* Rh7Te10 [P-1]: r2SCAN+rVV10 average volume per atom 22 Å^3/atom